DFT results

| compound | symmetry | functional | DOS within ~0.4 eV of EF [states/eV per atom] |
|---|---|---|---|
| Ag3F8 | No. 14 | N12 | 0.377 |